Calculated properties

Q: What does PET-OMat-S (machine-learned potential) give for monoclinic Ni1 Pt1 Si4 Zr2 (space group Pm) (-1.5% (100) biaxial strain)?
A: The strain energy is 3.726 meV/atom and the direction-averaged in-plane stress σip (positive for tension) is -2.461 GPa.